Calculated properties

| Formula | Symmetry | Case | Functional | Remark | Result |
|---|---|---|---|---|---|
| LiAs | P21/c | electrons | r2SCAN+SOC | The undoped crystal's own electrons and holes change the coefficient by 10 μV/K or more up to 10¹⁸ per cm³ at 600 K and up to 10¹⁹ at 900 K, and the second set's often at heavier doping and lower temperature too. Those values hang on the gap, and on giving electrons and holes the same relaxation time. r2SCAN usually makes a gap too narrow. HSE06 gives these bands a gap of 0.98 eV | highest power factor over relaxation time (with a coefficient of at least 100 microvolt per K, 600 K) 22 ×10¹⁰ W/(m K² s) |
| trigonal GST225 | - | CB electrons | r2SCAN+SOC | The undoped crystal's own electrons and holes change the coefficient by 10 μV/K or more up to 10¹⁹ per cm³ at 300 K, up to 10²⁰ at 600 K and up to 10²¹ at 900 K, and the second set's often at heavier doping and lower temperature too. Those values, of which some even have their sign reversed, hang on the gap, and on giving electrons and holes the same relaxation time. r2SCAN usually makes a gap too narrow | highest power factor over relaxation time (600 K) 43 ×10¹⁰ W/(m K² s); highest power factor over relaxation time (900 K) 56 ×10¹⁰ W/(m K² s) |